{"compound": "Al5 Ga1 In2 S4 Te4", "space_group": "Cm, No. 8", "method": "rVV10", "energy of mixing from InGa3Te2S2 and InAl3Te2S2 in the P3m1 structure [meV/atom]": 2.582}